First-principles data

According to r2SCAN meta-GGA, RbNbTeO6 (space group Ima2) has a formation energy from the elements of -2.06 eV/atom.
At the r2SCAN meta-GGA level, the (100) AsBa2KO5 surface (space group I4/mcm, No. 140) shows a surface energy per unit area of 0.60 J m⁻².
According to r2SCAN meta-GGA, the (130) surface of Y4TaN5 (space group I4) has a work function of 1.67 eV.
According to HSE06 hybrid DFT, CdGeLi2O4 (space group I-42m, No. 121) has a calculated minimum direct band gap of 4.09 eV.